First-principles data

rev-vdW-DF2 run on SiCl4 adsorbed on Si-terminated Mo3Si(110) precovered with 3.7 N(CH3)2 per nm², 1.35 nm² cell (remark: the search may have missed a lower arrangement of the layer) finished: net Bader charge of the adsorbate = -0.01 e, change in work function due to adsorption = 0.02 eV, upper end of the adsorbate's harmonic vibrational spectrum = 591 cm^-1